Q: What does PBEsol give for a single Ru adatom on Mo(110) with Sn in a quarter of its top layer (remark: the same calculation in r2SCAN+rVV10 missed its lab check on metal adatoms; the added element's arrangement is assumed)?
A: The adatom binding energy relative to the free atom (negative = bound) is -6.355 eV.

Task: estimate the RPBE result for a single adatom of Mo on the Ru(0001) substrate capped with one pseudomorphic Ir layer (remark: the same calculation in r2SCAN+rVV10 missed its lab check on metal adatoms; the added element's arrangement is assumed).
Answer: adatom binding energy relative to the free atom (negative = bound) -4.583 eV

Q: What does r²SCAN+rVV10 give for a single silicon atom on the (111) face of copper (remark: not checked against measurements)?
A: The adatom binding energy relative to the free atom (negative = bound) is -4.114 eV.

Task: estimate the PBEsol result for a single Ti adatom on a (1×1) Ti monolayer on Ta(110) (remark: the same calculation in r2SCAN+rVV10 missed its lab check on metal adatoms; functionals disagree on its spin; the added element's arrangement is assumed).
Answer: adatom binding energy relative to the free atom (negative = bound) -4.673 eV

Q: What does RPBE give for a single Au adatom on a (1×1) Au monolayer on W(110) (remark: the same calculation in r2SCAN+rVV10 missed its lab check on metal adatoms; the added element's arrangement is assumed)?
A: The adatom binding energy relative to the free atom (negative = bound) is -2.207 eV.

Task: estimate the RPBE result for a single Ru atom adsorbed on the Co(0001) surface at 1/4 ML S coverage (remark: the same calculation in r2SCAN+rVV10 missed its lab check on metal adatoms; the added element's arrangement is assumed).
Answer: adatom binding energy relative to the free atom (negative = bound) -4.716 eV

Q: What does RPBE give for a single adatom of Cu on the Rh(111) substrate capped with one pseudomorphic Ru layer (remark: the same calculation in r2SCAN+rVV10 missed its lab check on metal adatoms; the added element's arrangement is assumed)?
A: The adatom binding energy relative to the free atom (negative = bound) is -2.843 eV.